First-principles data

Crystal & Symmetry & Theory & Volumetric mass density [g/cm^3] & Cohesive energy [eV per atom] & Density of states at the Fermi energy [per eV per atom] \\
\hline
Ca2Co4GaP3 (calcium cobalt gallium phosphide) & #38 & r2SCAN & 5.41 & 4.34 & 0.45 \\